Computed values

crystal & symmetry & system & functional & remark & result \\
\hline
Sr2HfZrO6 & I4/m & -0.8% biaxial strain in the (001) plane & GGA-PBE & - & computed bandgap 4.0 eV \\
cubic trizinc diantimonide & Pn$\bar{3}$m & - & r2SCAN meta-GGA & - & volume per atom 25 Å3/atom \\
InPb2NbO6 & P4/mmm & - & SevenNet-l3i5 (machine-learned potential) & - & volume per atom 14 Å3/atom \\
CdSnO2 & P4mm & - & MACE-MPA-0 (machine-learned potential) & doubtful: it includes the strain energy of another functional's geometry & formation energy from the elements -1.1 eV/atom \\
Ga6AsSb5 & Cm & - & PET-MAD-S 1.6 (machine-learned potential) & - & Debye temperature (elastic) 260.2 K \\
hexagonal Mo1 S2 Se2 V1 & P$\bar{6}$m2 & under biaxial strain of +1.2% in the (0001) plane & PBE+D3(BJ) & - & electronic DOS in a window of about ±0.2 eV centered on the Fermi energy 0.214 states/eV per atom; spin polarization ratio near the Fermi energy -16.46 %; largest on-site spin moment 0.839 μB; E$_{strained}$ − E$_{unstrained}$ 3.386 meV per atom; avg. in-plane stress (+ = tension) 2.554 GPa \\
tetragonal Co1 Ni1 Si6 Ti1 & I4mm & uniaxial [100] strain of +4.5% & GGA-PBE & - & σ (uniaxial, tension positive) 6.845 GPa \\
Li8PbO6 & R-3 & - & PBE0@PBE & - & computed direct gap E$_{g}$,dir 4.924 eV \\
orthorhombic Al8 Ca1 Cd1 Co2 & Cmmm & - & MACE-MPA-0 (machine-learned potential) & - & bulk modulus B 75 GPa \\
YSc2GaN4 & R3m & - & PET-MAD-S 1.6+D3(BJ) (machine-learned potential) & - & formation energy from the elements -1.7 eV/atom \\
Cd2SSe & Pmc21 & - & SevenNet-0 (machine-learned potential) & - & volume per atom 28 Å3/atom \\
monoclinic Mo1 O8 Ti1 V2 & Cm & - & GGA-PBEsol & - & volume per atom 12 Å3/atom \\
B2 RuAl & Pm-3m & +2.4% biaxial strain in the (001) plane, other dimensions held & GGA-PBE & without LO-TO splitting & highest Γ-point phonon frequency 283 cm-1 \\
trigonal Cr1 N2 Zr1 & P$\bar{3}$m1 & - & GGA-PBEsol & not the ground state & softest optical mode frequency at q = 0 (negative if unstable) 173.9 cm-1 \\
Pt2GeSi & P21/m & - & GGA-PBE & doubtful: it includes the strain energy of another functional's geometry & formation energy from the elements -0.6 eV/atom \\
S1 Sb2 Te2 & - & isolated sheet, +2.4% in-plane biaxial strain & r2SCAN meta-GGA & - & electron effective mass 0.17 mₑ \\